Relaxed structures from a DFT study of the reaction PH2* + H* → PH* + H2(g) (elimination from an adsorbed fragment; the group's H leaves with the other site's H, and its P atom bonds to that site) at two bonded surface atoms (In-PH2 and As-H) on otherwise clean InAs(110)

They can include metastable forms and reference structures, such as a clean host or a free molecule. Learned potentials proposed many of the starting structures, and made any amorphous part.

A slab (As30H13In30P), relaxed in r2SCAN+rVV10 with the first 24 atoms held:
74
Lattice="12.9031 0 0 0 12.1652 0 0 0 25" pbc="T T F"
H 0 1.01 6
H 4.301 1.01 6
H 8.602 1.01 6
H 0 7.093 6
H 4.301 7.093 6
H 8.602 7.093 6
H 2.151 3.679 6.18
H 6.452 3.679 6.18
H 10.753 3.679 6.18
H 2.151 9.761 6.18
H 6.452 9.761 6.18
H 10.753 9.761 6.18
In 0 0 7.429
In 4.301 0 7.429
In 8.602 0 7.429
As 2.151 4.562 7.429
As 6.452 4.562 7.429
As 10.753 4.562 7.429
In 0 6.083 7.429
In 4.301 6.083 7.429
In 8.602 6.083 7.429
As 2.151 10.645 7.429
As 6.452 10.645 7.429
As 10.753 10.645 7.429
In 2.147 2.943 9.534
In 6.456 2.937 9.529
In 10.759 2.953 9.54
In 2.139 9.04 9.544
In 6.45 9.03 9.527
In 10.761 9.045 9.546
As -0.001 1.418 9.616
As 4.296 1.422 9.609
As 8.613 1.423 9.604
As 4.295 7.524 9.587
As 8.609 7.518 9.602
As 12.898 7.506 9.611
As 6.467 4.434 11.706
As 10.755 4.423 11.74
As 2.158 4.46 11.704
In 4.32 5.958 11.67
In 8.616 5.97 11.708
In 12.897 5.973 11.732
As 6.439 10.533 11.698
In 4.27 12.047 11.725
In 8.608 12.031 11.705
As 2.129 10.491 11.761
As 10.77 10.511 11.752
In 0.011 12.078 11.763
As 8.567 1.401 13.845
As 4.315 7.5 13.789
As 4.278 1.444 13.861
As 0.057 1.511 13.889
In 6.429 2.96 13.92
As 8.584 7.517 13.854
As 12.9 7.457 13.923
In 6.438 9.065 13.909
In 10.715 2.913 13.952
In 2.221 3.113 13.994
In 2.159 9.012 14.003
In 10.763 9.024 13.98
In 8.482 5.527 15.52
In 0.008 11.663 15.542
In 12.631 5.442 15.565
In 4.297 11.629 15.553
In 8.597 11.602 15.552
In 4.533 5.882 15.81
As 6.399 4.177 16.269
As 10.53 4.165 16.298
As 6.438 10.311 16.254
As 2.143 10.351 16.29
As 10.77 10.354 16.276
As 1.757 4.079 16.471
H 2.004 7.047 16.662
P 2.663 6.047 17.443
